chalcopyrite ZnSnN₂ by optB88-vdW => calculated band gap 0.00 eV
Au₂CdGeS₄ (No. 31), -0.8% isotropic strain within the (100) plane by DFT-PBEsol (remark: doubtful) => hole mass (harmonic mean over directions) 0.714 m_e